DFT results

a 3-atom Sb cluster on bare RuO2(110), lowest flat-lying form by DFT-PBEsol (remark: the slab's magnetism may be an artefact) -> minimum intra-cluster Sb-Sb bond length 2.95 angstrom, shortest adsorbate–O(surface) distance 2.03 angstrom, total Bader charge of the cluster 2.30 e, total Hirshfeld spin moment of the cluster 0.0 μB, cluster adhesion energy referenced to the unrelaxed gas-phase cluster in its supported shape (positive means bound) 5.53 eV